Q: What does r2SCAN meta-GGA give for interstitial F diffusion in hexagonal Ti2AlC (space group P63/mmc) (2D migration within the (001) plane, highest saddle point, F with 1 Al + 1 Ti neighbours, host Al relaxed off-site)?
A: The lower vibrational energy ħω of F perpendicular to the migration path (host atoms fixed) is 14 meV and the energy ħω of the higher of the two F modes transverse to the diffusion path (frozen lattice) is 64 meV.